First-principles data

HfSSe (space group C2/m, no. 12), atomically thin sheet, 3 layers; optB88-vdW; ionization potential: 6.11 eV